RbMg4P3 [R-3m], (0001) surface | r2SCAN+rVV10 | surface energy γ: 0.5 J/m2